a (11-20)-oriented Li2FCl surface (space group P3m1) (t_film = 10.7 Å) was studied in optB88-vdW, where its ionization potential equals 7.44 eV.
Within PBE+D3(BJ), a sheet of Sn4Se5S3 (space group Cm) (2 layers) (remark: doubtful) is found to have an ionization potential of 6.07 eV.
a (11-20)-oriented LiBSe2 surface (space group P3m1) (t_film = 7.0 Å) was studied in HSE06@PBE, where its ionization potential equals 5.30 eV.
Within DFT (LDA), a neutral vacancy on the S sublattice (next to 2 Ge and 1 Sn) in a sheet of Sn2GeS2Se4 (supercell of 27 atoms) (remark: doubtful) is found to have an ionization potential of 5.66 eV.
A free-standing 2D crystal of NiCdCl4 (space group C2/m) (thickness of 2 layers) was studied in DFT (LDA), where its ionization potential equals 6.50 eV.
Within BLYP, a (10-10)-oriented 2H-silicon surface (d_slab = 13.3 Å, hydrogen termination) is found to have an ionization potential of 4.39 eV.
A sheet of tetradymite-type Bi2Te2Se (space group R-3m) (1 layer) was studied in PBE+D3, where its ionization potential equals 5.40 eV.
Within DFT-PBEsol, a (001)-oriented slab of yttrium mononitride (ca. 15 Å thick) is found to have an ionization potential of 3.28 eV.
Within DFT-PBE, a (100)-oriented barium metatantalate surface (space group Pbam) (t_film = 9.1 Å) is found to have an ionization potential of 5.84 eV.
Within PBE0@PBE, a (110)-oriented rock-salt sodium hydride surface (t_film = 5.1 Å) is found to have an ionization potential of 4.95 eV.
Within HSEsol, a (11-20)-oriented InScY2N4 surface (space group R-3m) (t_film = 8.3 Å) is found to have an ionization potential of 3.77 eV.
Within DFT-PBEsol, a (010)-oriented BiAgO2 surface (space group C2/m) (t_film = 5.3 Å) is found to have an ionization potential of 4.82 eV.
Within DFT-PBE, a (100)-oriented HgCd2Te3 surface (space group I-4m2) (t_film = 9.4 Å) is found to have an ionization potential of 5.19 eV.
a (100)-oriented t-hafnia surface (t_film = 8.9 Å) was studied in DFT-r2SCAN, where its ionization potential equals 5.29 eV.
Within HSE06@PBE, a (11-20)-oriented ZnCdSeTe surface (space group R3m) (t_film = 8.8 Å) is found to have an ionization potential of 6.01 eV.
Within WC, a (0001)-oriented alpha-rhodium sesquioxide surface (t_film = 7.0 Å) is found to have an ionization potential of 4.78 eV.
Within PBE+D3(BJ), the (11-20) surface of GaAlO3 (space group R3c) (4.9 Å film) is found to have an ionization potential of 6.90 eV.
The (11-20) surface of MgZnTe2 (space group R3m) (4.4 Å film) was studied in DFT-PBEsol, where its ionization potential equals 5.69 eV.
A free-standing 2D crystal of ordered In0.5Ga0.5Te was studied in DFT-r2SCAN, where its ionization potential equals 5.56 eV.
The (010) surface of AlH3 (space group Pnnm) (3.7 Å film) was studied in HSE06+D3(BJ), where its ionization potential equals 6.95 eV.
Within HSE06@PBE, a sheet of BiSbSeTe2 (space group C2/m) (1 layer) is found to have an ionization potential of 5.29 eV.
a (0001)-oriented ilmenite-type magnesium metastannate surface (space group R-3) (t_film = 9.4 Å) was studied in revPBE+D3(BJ), where its ionization potential equals 6.28 eV.
A free-standing 2D crystal of Bi3SbSe4Te2 was studied in PBE0@PBE, where its ionization potential equals 6.41 eV.
a (11-20)-oriented ordered Ga0.5Al0.5P surface (space group R3m) (t_film = 11.7 Å) was studied in DFT-PBE, where its ionization potential equals 5.54 eV.